crystal	symmetry	system	functional	result
rhombohedral BaPdAg$_2$Ga$_4$	No. 166	Li$_\text{Pd}$, substituted fraction x = 1/4	HSE06	D(E) averaged from about 0.4 eV below to about 0.4 eV above E$_F$ 0.332 states/eV per atom
SnGe3	Cmcm	-	vdW-DF3-opt1	D(E) averaged from about 0.2 eV below to about 0.2 eV above E$_F$ 0.051 states/eV per atom